Computed values

According to DFT (PBE), Ruddlesden-Popper Sr2HfO4 (space group I4/mmm) (+0.8% biaxial strain in the (100) plane) has a volume of 16 Å³ per atom.
According to r2SCAN meta-GGA, MoCo₃ (space group Pm3̄m, cubic) (remark: doubtful) has a bulk modulus of 269 GPa.
According to DFT (PBE), HfZrNb₄ (space group F4̄3m, cubic) has a volume of 20 Å³ per atom.
At the SevenNet-0 (machine-learned potential) level, AuCuSn2 (space group Pmma) (+3% uniaxial strain along [010], other dimensions held) shows an energy relative to the unstrained cell of 4.584 meV/atom and a uniaxial stress, positive in tension of 2.183 GPa.